First-principles data

compound; space group; case; method; remark; result
NiAs-type AuSn; -; Ni_{Au} center, 1 in 16; r²SCAN+rVV10; doubtful; DOS within ~0.4 eV of EF 0.296 states/eV per atom
monoclinic Cd7SSe2Te4; Cm, #8; Vac_{Cd}× center (site 4 of 7), 28-atom cell; DFT-PBEsol; doubtful: the moment doesn't fit the electron count, so bands are partly filled on this k-mesh; "M_tot per cell 0.636 μB; highest spin magnetic moment among all atomic sites 0.122 μB"
CdZnGeO4; Cm; neutral Cd vacancy (5-fold site), 28-atom cell; vdW-DF-C09; -; "M_tot per cell 2 μB; highest spin magnetic moment among all atomic sites 0.425 μB"
PtAg3; Pm-3m; Fe substituting for Ag, 8.33% Fe; DFT-PBEsol; -; "DOS within ~0.4 eV of EF 0.420 states/eV per atom; spin polarization P close to the Fermi level -35.90 %; M_tot per cell 3.978 μB; highest spin magnetic moment among all atomic sites 3.320 μB"
rhombohedral CdCrF6; R-3, #148; Bi_{Cd} center, 1 in 4; PBEsol+U; -; "M_tot per cell 9.001 μB; highest spin magnetic moment among all atomic sites 2.487 μB"
monoclinic V3Cr; C2/m, #12; -; DFT (LDA); -; DOS within ~0.4 eV of EF 1.217 states/eV per atom
RaAg2SnSe4; I222; neutral Se-on-Ag antisite, 32-atom cell, from the pure elements; DFT (r2SCAN); -; energy of formation 1.08 eV
Cs2TaI6; Fm-3m; -; DFT-PBEsol; -; "ν (Hill average) 0.267; longitudinal sound velocity vl (polycrystalline) 1.953 km s⁻¹; aggregate shear-wave velocity VS 1.101 km s⁻¹; elastic-constant Debye temperature TD 106.0 K"
monoclinic ordered Mg0.2Cd0.4Hg0.4Te; Cm, #8; Sb_{Cd} center (site 2 of 2), 1 in 6; DFT (r2SCAN); doubtful: the moment doesn't fit the electron count, so bands are partly filled on this k-mesh; "computed widest band gap in the vicinity of the Fermi level 0.448 eV; computed energy gap between occupied and unoccupied states 0.000 eV"
orthorhombic Zr2Ti3NbN6; Pmm2, #25; Ti_{Zr}× center (site 2 of 2), 48-atom cell; hybrid DFT (HSE06); -; DOS within ~0.4 eV of EF 0.331 states/eV per atom
TiZn3; -; (0001)-oriented slab, about 8 Å thick, with Ag for the outermost Zn; HISS; -; workfunction 4.70 eV
orthorhombic ordered Cd0.75Zn0.25Se0.25Te0.75; Pmm2, #25; -; DFT (LDA); -; "computed widest band gap in the vicinity of the Fermi level 0.445 eV; computed energy gap between occupied and unoccupied states 0.445 eV"
tetragonal Sc3SiN; P4/mbm, #127; -; PET-OMAD-S (machine-learned potential); -; "Hill shear modulus 69.57 GPa; E_Hill 174.6 GPa; single-crystal elastic constant C11 220.8 GPa; single-crystal elastic constant C12 70.45 GPa; single-crystal elastic constant C13 69.85 GPa; single-crystal elastic constant C33 208.1 GPa"
trigonal HgGaTeI; P3m1, #156; -; rVV10; -; volume per atom 34.4 Å^3/atom
stannite-type silver zinc tin sulfide; -; Cr_{Ag} center, 25% Cr; r²SCANh; doubtful: the moment doesn't fit the electron count, so bands are partly filled on this k-mesh; "computed energy gap between occupied and unoccupied states 0.000 eV; M_tot per cell 4.75 μB; highest spin magnetic moment among all atomic sites 4.050 μB"
tetragonal Ta2Co3Ni3Al4; I4/mmm, #139; -; hybrid DFT (HSE06); -; E_form -0.36 eV atom⁻¹
monoclinic ordered SnS0.2Se0.8; C2/m, #12; (110) surface plane, 7.9 Å film; PET-MAD-S 1.6 (machine-learned potential); doubtful: the cell, or its vacuum, may be too small for this result; E_surf 0.28 J/m²
Cr3Pd2; -; (110)-oriented slab, about 8 Å thick; rev-vdW-DF2; -; DOS within ~0.2 eV of EF 0.953 states/eV per atom
tetragonal ordered Ba0.8Ca0.2F2; I4/m, #87; (100) surface plane, 9.5 Å film; DFT (r2SCAN); -; E_surf 0.97 J/m²
gamma-Nb4N3; I4/mmm; Ca substituting for Nb (5-fold site), 1 in 20; DFT (r2SCAN); -; DOS within ~0.4 eV of EF 0.399 states/eV per atom
triclinic Sc4BBr3Cl2; P-1, #2; S_{Br} center (site 1 of 2), 1 in 9; r²SCAN+SOC; doubtful: it includes the strain energy of another functional's geometry; substitution energy -0.14 eV
orthorhombic MnAg3Pt5; Imm2, #44; -; PET-OMat-S (machine-learned potential); -; E_form -0.06 eV atom⁻¹
monoclinic Zr2TiN2; C2/m, #12; -; SevenNet-l3i5 (machine-learned potential); -; volume per atom 13.8 Å^3/atom
hexagonal BaPd5; P6/mmm, #191; -; optB88-vdW; -; DOS within ~0.4 eV of EF 0.882 states/eV per atom
orthorhombic TiMo3; Cmmm, #65; -; HSEsol; -; computed band gap 0.00 eV
Na3Ca2BiO6; Fddd; (001) surface, 5.0 Å film; OFR2; doubtful: it includes the strain energy of another functional's geometry; E_surf 1.08 J/m²
rhombohedral Pd2CuIn4; R-3m, #166; -; DFT-PBEsol; -; volume per atom 20.3 Å^3/atom
cubic Ta2MoOs; Fm-3m, #225; -; OFR2; -; DOS within ~0.4 eV of EF 0.304 states/eV per atom
monoclinic CsAuZnTe2; C2/m, #12; Cu_{Zn} center, 1 in 6; DFT (r2SCAN); -; "a-axis length 6.582 Å; cell length b 14.58 Å; c 7.242 Å; doped-site bond distance d_avg, averaged over the 4 nearest neighbours 2.630 Å; ΔV_atom/V_atom -1.075 %"
trigonal Tl2ZrF6; P-3m1, #164; (10-10) surface plane, 10.5 Å film; DFT-PBEsol; -; ionization energy 7.27 eV
cubic Ba2IrO6; Fm-3m, #225; (110) surface plane, 5.7 Å film; hybrid DFT (HSE06); -; computed band gap 0.00 eV
rhombohedral Zr3O2; R-3c, #167; -; MS1; doubtful: it includes the strain energy of another functional's geometry; E_form -2.18 eV atom⁻¹